Simulation summary

Within DFT (r2SCAN), the RuFeO₄(101̄) surface (P2₁/c) (outermost layer 2 O, subsurface FeRu) is found to have a surface energy γ of 1.29 J m-2. the PtNp(001) surface (Cmcm) (outermost layer PtNp, subsurface PtNp) was studied in DFT (r2SCAN), where its surface energy γ equals 1.31 J m-2. The (001) surface of PbZr3O7 (P21/m) (ending in O over O and Zr) was studied in DFT (r2SCAN), where its surface energy γ equals 0.98 J m-2. the Sn₃Zr₅(0001) surface (P6₃/mcm) (outermost layer a half-occupied layer of Zr, subsurface Zr₃Sn₃) was studied in DFT (r2SCAN), where its surface energy γ equals 1.58 J m-2.